Computed values

Q: What does mTASK give for V3Hf3C5N in P4/mmm?
A: The density of states within about 0.4 eV of the Fermi energy is 0.378 states/eV per atom and the highest spin magnetic moment among all atomic sites is 1.789 μB.

Task: estimate the DFT-r2SCAN result for InWO4 in P2_1/c (uniaxial strain ∥ [100]: -3.6%).
Answer: a-axis length 5.508 Å, length of lattice vector b 4.867 Å, lattice constant c 5.646 Å, crystallographic density D_x 8.426 g cm⁻³, average nearest-neighbor distance 1.964 Å and shortest O nearest-neighbour distance 1.914 Å

Q: What does DFT (LDA) give for RhMnTiGe in F-43m (under biaxial strain of -1.6% in the (001) plane)?
A: The lowest Γ-point phonon frequency excluding acoustic modes (imaginary reported as negative) is 222.2 cm-1.

Task: estimate the HSE06+D3 result for LaPtI in P-3m1 (+2.25% biaxial strain in the (0001) plane, other dimensions held).
Answer: computed VBM–CBM gap 1.3 eV

Q: What does DFT-HSE06 give for ZnCdCu2O4 in I-42m?
A: The E_f is -0.8 eV atom⁻¹.

Q: What does PET-OMat-S (machine-learned potential) give for Sr3PCl3 in Pm-3m (remark: without LO-TO splitting)?
A: The maximum zone-center phonon frequency (no LO-TO splitting) is 217 cm-1.

Task: estimate the PET-MAD-S 1.6 (machine-learned potential) result for rock-salt TiN (under biaxial strain of -2% in the (111) plane) (remark: without LO-TO splitting).
Answer: maximum zone-center phonon frequency (no LO-TO splitting) 560 cm-1

Task: estimate the DFT-PBEsol result for Ti2CSi in Pmc21.
Answer: computed VBM–CBM gap 0.0 eV

Task: estimate the DFT-PBEsol result for Sn3ZnPb2S6 in C2/m.
Answer: θ_D from elastic constants 207.7 K

Task: estimate the r2SCAN+D3(BJ) result for HfCu2MgTe4 in I-42m (under biaxial strain of -3% in the (001) plane) (remark: without LO-TO splitting).
Answer: maximum zone-center phonon frequency (no LO-TO splitting) 271 cm-1

Task: estimate the MS-B86bl result for Pt2B in P4/mmm.
Answer: E_f -0.1 eV atom⁻¹

Q: What does DFT-PBEsol give for GaAl3Ba2O8 in P1?
A: The cell volume per atom is 15 Å³/atom.

Task: estimate the DD-RSH-CAM result for YAcRb2TeS3 in Pm.
Answer: computed VBM–CBM gap 3.5 eV

Task: estimate the r2SCAN+rVV10 result for Mn2Ge in P6_3/mmc (+4.5% shear deformation between [0001] and [11-20]).
Answer: net spin moment 2.1 μB per atom

Measurements on TaGe2 (P6222) find a band gap of 0 eV (C40, a metal, no gap).
Q: What does r2SCAN+SOC give for TaGe2 in P6_222?
A: The computed VBM–CBM gap is 0.0 eV.

Q: What does DFT-r2SCAN give for Pd3LiCa8 in P422?
A: The lowest Γ-point phonon frequency excluding acoustic modes (imaginary reported as negative) is -30.24 cm-1.